{"formula": "the gas-phase reaction AlCl2(NEtMe) → AlHCl2 + MeN=CHMe", "xc": "transition-state theory on CCSD(T)//PBE0-D3(BJ)", "remark": "not checked against measurements; the saddle lies below the separated products", "log10 of the high-pressure rate constant in s⁻¹ (200 °C)": -3.8, "log10 of the high-pressure rate constant in s⁻¹ (300 °C)": -0.8, "log10 of the high-pressure rate constant in s⁻¹ (400 °C)": 1.3}
{"formula": "O2 on Si-terminated tetragonal MoSi2(112) with 12.1 preadsorbed O atoms per nm²", "case": "1.24 nm² cell", "xc": "rev-vdW-DF2", "remark": "the surface itself rearranges; it may split as it lands; the layer has a lower arrangement that the search missed; may include a further rebuilding of the surface", "net Bader charge on the adsorbate [e]": -1.60, "work function change on adsorption [eV]": 0.49, "highest harmonic wavenumber of the adsorbate [cm-1]": 846}
{"formula": "Pca2₁ HfO2 with Y on 6.25% and Ta on 6.25% of the cation sites", "case": "(001) film at -2% biaxial strain, one quasi-random Hf28Y2Ta2O64 cell, single domain, axis 1 the long one and 3 along the polarization as counted from fluorite", "xc": "PBEsol", "remark": "not checked against measurements", "elastic constant C11 [GPa]": 449, "elastic constant C22 [GPa]": 403, "elastic constant C33 [GPa]": 412, "elastic constant C23 [GPa]": 151, "elastic constant C13 [GPa]": 145, "elastic constant C12 [GPa]": 198}
{"formula": "β-Si3N4(0001) with surface group densities of 6.0 nm⁻² (OH) and 6.0 nm⁻² (NH)", "case": "reaction O-H* + Ru(EtCp)(dmpd) → O-Ru(EtCp)* + Hdmpd (Ru(EtCp)(dmpd) = (2,4-dimethylpentadienyl)(ethylcyclopentadienyl)ruthenium), 1.50 nm² cell", "xc": "ωB97M-V//r2SCAN+rVV10", "remark": "r2SCAN+rVV10 missed its lab check on barriers; the slab has a lower form", "activation barrier (from the adsorbed state) [eV]": 1.27, "transition-state energy (relative to the separated reactants) [eV]": 0.16}
{"formula": "the aqueous cleavage of the Si-F bond of Si(SiH3)3-F (a cluster model of silicon after a halogen's etch) by acid hydrolysis with H3O⁺", "case": "1 further explicit water, etchant at 1 mol/L, direct path with no adduct", "xc": "LC-ωPBE-D3(BJ)/SMD//B3LYP-D4", "remark": "this method missed its lab check; with so few waters the separated reactants lie too high, so the etchant seems too reactive", "Gibbs energy of the reactant complex relative to the separated reactants (25 °C) [kJ/mol]": 34.0, "Gibbs energy of the product complex relative to the separated reactants (25 °C) [kJ/mol]": 74.5}
{"formula": "intermediate in the aqueous cleavage of the Si-H bond of Si(OSiH3)2(SiH3)-H (a cluster model of silicon's native oxide) by OH⁻", "case": "3 further explicit waters, etchant at 1 mol/L, associative path; at this point: adduct", "xc": "ωB97M-V/SMD//B3LYP-D4", "Si-H Wiberg bond order (bond to the leaving group)": 0.82, "intrinsic atomic orbital charge on the central Si [e]": 1.22, "intrinsic atomic orbital charge on the leaving H [e]": -0.23}
{"formula": "amorphous indium-zinc oxide (1:3 In:Zn)", "case": "Zn atom (bonded to 4 O at 1.94 to 2.05 Å), defect-free, quenched sample 4", "xc": "r2SCAN with semicore states", "remark": "such values missed their lab check; a learned potential made the glass", "quadrupole coupling C_Q of ⁶⁷Zn [MHz]": 22.3}
{"formula": "amorphous SiO2 with 4.1 OH/nm²", "case": "reaction O-H* + Hf(MeCp)2Me(OMe) → O-Hf(MeCp)2Me* + MeOH (Hf(MeCp)2Me(OMe) = methoxo(methyl)bis(methylcyclopentadienyl)hafnium) at a full inhibitor layer of (dimethylamino)trimethylsilane (bound by SiMe3(NMe2) + H* → SiC3H9* + C2H7N; 2.8 per nm²), 1.45 nm² cell", "xc": "rev-vdW-DF2//r2SCAN+rVV10", "remark": "not checked against measurements; a higher saddle may lie on the way; one patch of a glass that a learned potential made; the slab has a lower form", "transition-state energy (relative to the separated reactants) [eV]": 2.61, "activation barrier (from the adsorbed state) [eV]": 3.24, "shift of the transition-state energy by the inhibitor (inhibited less uninhibited surface, each at its best site) [eV]": 3.34}